First-principles data

With r²SCAN, we obtain for Hf5Fe4Ir (P4/mmm) a zz component of the Ir electric-field-gradient tensor in its principal axis system of -8.50 ×10²¹ V/m², an EFG asymmetry parameter η at the Ir site of 0.54, a magnitude of C_Q(Ir) of 168 MHz and an Ir NQR frequency ν_NQR (highest line) of 87.9 MHz.
With r²SCAN, we obtain for VNi4Ir (C2/m) a zz component of the Ir electric-field-gradient tensor in its principal axis system of 8.59 ×10²¹ V/m² and an EFG asymmetry parameter η at the Ir site of 0.59.
With r²SCAN, we obtain for RhPtSn (P63/mmc) a zz component of the Pt electric-field-gradient tensor in its principal axis system of -11.7 ×10²¹ V/m² and an EFG asymmetry parameter η at the Pt site of 0.00.
With r²SCAN, we obtain for Pt2MnGa (P4/mmm) a zz component of the Pt electric-field-gradient tensor in its principal axis system of -16.3 ×10²¹ V/m² and an EFG asymmetry parameter η at the Pt site of 0.61.
With r2SCAN+rVV10, we obtain for Ni5IrSe12 (C2/m) a zz component of the Ir electric-field-gradient tensor in its principal axis system of 12.6 ×10²¹ V/m², an EFG asymmetry parameter η at the Ir site of 0.01, a magnitude of C_Q(Ir) of 248 MHz and an Ir NQR frequency ν_NQR (highest line) of 124 MHz.
Calculations on Ba6IrPt2 (R-3) with r²SCAN yield a zz component of the Ir electric-field-gradient tensor in its principal axis system of -2.83 ×10²¹ V/m² and an EFG asymmetry parameter η at the Ir site of 0.00.
Calculations on CrRh2Ir (Amm2) with r²SCAN yield a zz component of the Ir electric-field-gradient tensor in its principal axis system of -4.26 ×10²¹ V/m², an EFG asymmetry parameter η at the Ir site of 0.46, a magnitude of C_Q(Ir) of 84.1 MHz and an Ir NQR frequency ν_NQR (highest line) of 43.5 MHz.
Calculations on CaIrO3 (Pnma) with r²SCAN yield a zz component of the Ir electric-field-gradient tensor in its principal axis system of 12.1 ×10²¹ V/m² and an EFG asymmetry parameter η at the Ir site of 0.57.
Calculations on NbMnCoPt (Pmmm) with r²SCAN yield a zz component of the Co electric-field-gradient tensor in its principal axis system of -0.70 ×10²¹ V/m², an EFG asymmetry parameter η at the Co site of 0.12, a magnitude of C_Q(Co) of 7.13 MHz and a Co NQR frequency ν_NQR (highest line) of 1.52 MHz.
With r2SCAN+rVV10, we obtain for HgCdRe2O8 (C2/m) a zz component of the Re electric-field-gradient tensor in its principal axis system of 0.49 ×10²¹ V/m² and an EFG asymmetry parameter η at the Re site of 0.16.
With r²SCAN, we obtain for La2AgAu3Zn4 (P-4m2) a zz component of the Ag electric-field-gradient tensor in its principal axis system of -0.32 ×10²¹ V/m².
With r²SCAN, we obtain for Ca2Au3Zn6 (P-62m) a zz component of the Au electric-field-gradient tensor in its principal axis system of -20.4 ×10²¹ V/m² and an EFG asymmetry parameter η at the Au site of 0.71.
With r2SCAN+rVV10, we obtain for C24H10F10Hg (P-1) a zz component of the Hg electric-field-gradient tensor in its principal axis system of -117 ×10²¹ V/m², an EFG asymmetry parameter η at the Hg site of 0.19, a magnitude of C_Q(Hg) of 1098 MHz and a Hg NQR frequency ν_NQR (highest line) of 552 MHz.
Calculations on Cu2AuGa (Pmmn) with r²SCAN yield a zz component of the Au electric-field-gradient tensor in its principal axis system of -10.6 ×10²¹ V/m² and an EFG asymmetry parameter η at the Au site of 0.32.
Calculations on Sr3Mg2 (R-3c) with r²SCAN yield a zz component of the Sr electric-field-gradient tensor in its principal axis system of -1.09 ×10²¹ V/m², an EFG asymmetry parameter η at the Sr site of 0.73, a magnitude of C_Q(Sr) of 8.03 MHz, a Sr NQR frequency ν_NQR (highest line) of 1.28 MHz, a zz component of the Mg electric-field-gradient tensor in its principal axis system of -0.18 ×10²¹ V/m² and an EFG asymmetry parameter η at the Mg site of 0.30.
With r2SCAN+U, we obtain for Bi2MnTeO8 (C2/m) a zz component of the Bi electric-field-gradient tensor in its principal axis system of -7.38 ×10²¹ V/m², an EFG asymmetry parameter η at the Bi site of 0.33, a magnitude of C_Q(Bi) of 75.3 MHz, a Bi NQR frequency ν_NQR (highest line) of 12.4 MHz, a zz component of the Mn electric-field-gradient tensor in its principal axis system of -6.20 ×10²¹ V/m² and an EFG asymmetry parameter η at the Mn site of 0.79.
Calculations on La4Cu3Si (Pmm2) with r²SCAN yield a zz component of the Si electric-field-gradient tensor in its principal axis system of -1.26 ×10²¹ V/m² and an EFG asymmetry parameter η at the Si site of 0.54.
Calculations on YIrPtGe2 (P4/nmm) with r²SCAN yield a zz component of the Ir electric-field-gradient tensor in its principal axis system of 4.50 ×10²¹ V/m², an EFG asymmetry parameter η at the Ir site of 0.00, a magnitude of C_Q(Ir) of 88.8 MHz and an Ir NQR frequency ν_NQR (highest line) of 44.4 MHz.
With r2SCAN+rVV10, we obtain for La6ZnBi2 (P-62m) a zz component of the Zn electric-field-gradient tensor in its principal axis system of -1.85 ×10²¹ V/m², an EFG asymmetry parameter η at the Zn site of 0.00, a magnitude of C_Q(Zn) of 5.47 MHz, a Zn NQR frequency ν_NQR (highest line) of 1.64 MHz, a zz component of the Bi electric-field-gradient tensor in its principal axis system of 0.24 ×10²¹ V/m² and an EFG asymmetry parameter η at the Bi site of 0.00.
With r²SCAN, we obtain for La8CoNi2 (C2/m) a zz component of the Co electric-field-gradient tensor in its principal axis system of -10.2 ×10²¹ V/m², an EFG asymmetry parameter η at the Co site of 0.35, a magnitude of C_Q(Co) of 104 MHz, a Co NQR frequency ν_NQR (highest line) of 21.9 MHz, a zz component of the Ni electric-field-gradient tensor in its principal axis system of 5.62 ×10²¹ V/m² and an EFG asymmetry parameter η at the Ni site of 0.55.
With r²SCAN, we obtain for Sc3RhPtGa3Ge (P-6) a zz component of the Pt electric-field-gradient tensor in its principal axis system of 34.8 ×10²¹ V/m² and an EFG asymmetry parameter η at the Pt site of 0.00.
With r²SCAN, we obtain for Sr2NiAuN (P4/mmm) a zz component of the Au electric-field-gradient tensor in its principal axis system of -10.3 ×10²¹ V/m², an EFG asymmetry parameter η at the Au site of 0.00, a magnitude of C_Q(Au) of 136 MHz and an Au NQR frequency ν_NQR (highest line) of 67.8 MHz.
With r2SCAN+rVV10, we obtain for Nb2PtTe6 (C2/m) a zz component of the Pt electric-field-gradient tensor in its principal axis system of 7.01 ×10²¹ V/m² and an EFG asymmetry parameter η at the Pt site of 0.53.
With r²SCAN, we obtain for PuPtH6 (R-3m) a zz component of the Pt electric-field-gradient tensor in its principal axis system of 2.07 ×10²¹ V/m² and an EFG asymmetry parameter η at the Pt site of 0.03.
With r²SCAN, we obtain for PdPt2Au (R-3m) a zz component of the Pd electric-field-gradient tensor in its principal axis system of 0.32 ×10²¹ V/m², a magnitude of C_Q(Pd) of 5.08 MHz, a Pd NQR frequency ν_NQR (highest line) of 1.53 MHz, a zz component of the Pt electric-field-gradient tensor in its principal axis system of -5.34 ×10²¹ V/m² and an EFG asymmetry parameter η at the Pt site of 0.00.
With r²SCAN, we obtain for Ca2RhIr3 (R-3m) a zz component of the Ir electric-field-gradient tensor in its principal axis system of -14.9 ×10²¹ V/m², an EFG asymmetry parameter η at the Ir site of 0.41, a magnitude of C_Q(Ir) of 293 MHz and an Ir NQR frequency ν_NQR (highest line) of 151 MHz.
Calculations on Cu6Au2Zn (C2/m) with r²SCAN yield a zz component of the Au electric-field-gradient tensor in its principal axis system of -17.4 ×10²¹ V/m², an EFG asymmetry parameter η at the Au site of 0.33, a magnitude of C_Q(Au) of 230 MHz and an Au NQR frequency ν_NQR (highest line) of 117 MHz.
With r2SCAN+U, we obtain for Na2CuHgF6 (P21/c) a zz component of the Hg electric-field-gradient tensor in its principal axis system of -26.6 ×10²¹ V/m², an EFG asymmetry parameter η at the Hg site of 0.40, a magnitude of C_Q(Hg) of 249 MHz and a Hg NQR frequency ν_NQR (highest line) of 128 MHz.
With r²SCAN, we obtain for Mg2IrGe2 (C2/m) a zz component of the Ir electric-field-gradient tensor in its principal axis system of -15.3 ×10²¹ V/m², an EFG asymmetry parameter η at the Ir site of 0.50, a magnitude of C_Q(Ir) of 301 MHz and an Ir NQR frequency ν_NQR (highest line) of 157 MHz.
Calculations on Pd2AuBi (P4/mmm) with r²SCAN yield a zz component of the Au electric-field-gradient tensor in its principal axis system of 8.39 ×10²¹ V/m² and an EFG asymmetry parameter η at the Au site of 0.00.
Calculations on Na2OsCdH6 (P-3m1) with r²SCAN yield a zz component of the Os electric-field-gradient tensor in its principal axis system of 19.9 ×10²¹ V/m² and an EFG asymmetry parameter η at the Os site of 0.00.
Calculations on La2VPt3Si4 (P-4m2) with r²SCAN yield a zz component of the V electric-field-gradient tensor in its principal axis system of 0.16 ×10²¹ V/m².